Simulation summary

With r²SCAN, we obtain for LiGaSi2N4 [Pc, monoclinic] an ε_elec from r2SCAN of 4.37. With r²SCAN, we obtain for BaZnIn3 [I4mm, tetragonal] a density of 6.63 g/cm^3, an energy above the lowest-energy combination of other phases of -3 meV/atom, a cohesive energy of the solid of 2.62 eV per atom and a total density of states (TDOS) at E_F of 0.37 per eV per atom. Calculations on CoNiBeSi [F-43m, cubic] with r²SCAN yield an energy above the lowest-energy combination of other phases of 8 meV/atom and a total density of states (TDOS) at E_F of 0.21 per eV per atom. With DD-r2SCANH with spin-orbit coupling, we obtain for Sr2CdZn3P4 [Pm, monoclinic] a bandgap difference (lowest direct − fundamental, DD-r2SCANH) of 0.00 eV. With PBEsol, at 300 K with vibrations, we obtain for Li2CaIn [Fm-3m] a vibrationally corrected PBEsol equilibrium volume at 300 K of 22.06 Å^3/atom. With r2SCANh, we obtain for CuFeS2 [I-42d] an energy gap at the r²SCANh level of 1.30 eV and a minimum direct gap minus fundamental gap from r2SCANh of 0.17 eV. When it is measured, the band gap is 0.53 eV (chalcopyrite, 298 K). With r²SCAN, we obtain for ScOBr [Pmmn] (remark: or more) a largest principal value of the conduction-band effective mass tensor of 50 m_0 and a m_h* along the heaviest direction of 50 m_0. With Boltzmann equation in PET-MAD, on a structure that the potential relaxed and DFT didn't, we obtain for Mg2PbP2 [P-3m1] (temperature: 300) an average lattice thermal conductivity at 300 K from the Boltzmann transport equation with a machine-learned potential of 1.20 W/m-K, a lattice thermal conductivity along the most conductive direction at 300 K from the Boltzmann transport equation with a machine-learned potential of 1.37 W/m-K, a lowest directional lattice thermal conductivity at 300 K from the Boltzmann transport equation with a machine-learning interatomic potential of 0.88 W/m-K, a ratio of largest to smallest principal lattice thermal conductivity at 300 K from the phonon Boltzmann equation with a machine-learnt potential of 1.56, an average isotopically pure lattice thermal conductivity at 300 K (BTE, machine-learning potential) of 1.22 W/m-K and an average phonon broadening relative to mode frequency at 300 K from the BTE with a machine-learning force field of 6.6 %. With r²SCAN, we obtain for Ti3Mo2Si3C [C222_1, orthorhombic] a formation enthalpy of -0.7 eV per atom. With r2SCAN+U, we obtain for FeCrO3 [R-3, rhombohedral] a formation enthalpy of -2.0 eV per atom. Calculations on LiCa2Ta3O10 [I-4m2, tetragonal] with r²SCAN yield a m*_DOS,e of 0.94 m_0, a smallest principal value of the conduction-band effective mass tensor of 0.30 m_0, an energy separation to the next conduction band at the CBM of 0.27 eV, a valence-band DOS effective mass of 6.71 m_0, a lowest hole effective mass in any crystal direction of 2.42 m_0 and a splitting between the top two valence bands at the VBM of 0.05 eV. Calculations on BiMgO(BO3) [Pnma, orthorhombic] with HSE06 yield a V/N of 11 Å^3/atom. Calculations on BiSnTe [P-3m1, trigonal] with r2SCAN+rVV10 yield a magnetization M of 0.0 Bohr magnetons per atom. With r²SCAN, we obtain for InS (indium monosulfide) [Pnnm, orthorhombic] a magnetization M of 0.0 Bohr magnetons per atom. With r²SCAN, we obtain for ScGeH [Pnma, orthorhombic] a magnetization M of 0.0 Bohr magnetons per atom. Calculations on GaOCl (gallium oxychloride) [Pca2_1, orthorhombic] with HSE06+D3 yield a computed E_g^dir of 4.37 eV, a density of 3.42 g/cm^3 and an energy above the lowest-energy combination of other phases of 0 meV/atom.